DFT results

At the GGA-PBE level, P substituting for As (site 1 of 2) in Cu8SbAs3 (Amm2) (1 in 6) shows a density of states within about 0.4 eV of the Fermi level of 0.322 states/eV per atom. At the GGA-PBEsol level, a neutral vacancy in Ge (Ia-3) (32-atom cell) shows a density of states within about 0.4 eV of the Fermi level of 0.247 states/eV per atom. According to r²SCAN, neutral antisite Pd on the Y sublattice in Y-Pd compound Y3Pd4 (R-3) (28-atom cell) has a density of states within about 0.4 eV of the Fermi level of 0.441 states/eV per atom. At the GGA-PBEsol level, Ta3TiSi8 (tantalum titanium silicide) (C222) shows a density of states within about 0.4 eV of the Fermi level of 0.312 states/eV per atom. At the GGA-PBE level, an Y-for-La substitution in LaRu3B2 (lanthanum ruthenium boride) (P6/mmm) (25% Y) shows a density of states within about 0.4 eV of the Fermi level of 0.719 states/eV per atom. At the r²SCAN+D3(BJ) level, a Bi-for-Te substitution (site 2 of 3) in Pt4Te7S (P3) (1 in 21) shows a density of states within about 0.4 eV of the Fermi level of 0.329 states/eV per atom. According to r²SCAN, a neutral Cu vacancy in ScCu2N2I (P-6m2) (24-atom cell) has a density of states within about 0.4 eV of the Fermi level of 0.706 states/eV per atom. According to r²SCAN, a neutral Ag vacancy in AgAu7 (Fm-3m) (32-atom cell) has a density of states within about 0.4 eV of the Fermi level of 0.267 states/eV per atom.